[rev-vdW-DF2] solid W(C12H21N2)2(NtBu)O (C12H21N2 has SMILES Cc1c(C(C)(C)C)n[n-]c1C(C)(C)C), P-1 molecular solid, 4 f.u. in each primitive cell, hypothetical packing borrowed from the analogous molybdenum compound: dens. = 1.444 g/cc
[r²SCAN+rVV10] α-cristobalite SiO2(101) with 4.9 single silanols per nm², reaction O-H* + SiCl4 + MeNH2 → O-SiCl3* + MeNH2·HCl (first ligand exchange), 1.63 nm² cell: highest occupied level of the slab relative to the vacuum level before the reaction = -8.31 eV, lowest unoccupied eigenvalue of the slab prior to the step (E_vac = 0) = -1.59 eV, top of the slab's occupied states referenced to vacuum after the step once any gaseous product has left = -8.06 eV, E_LUMO − E_vac of the slab after reaction, with any gaseous byproduct removed = -1.55 eV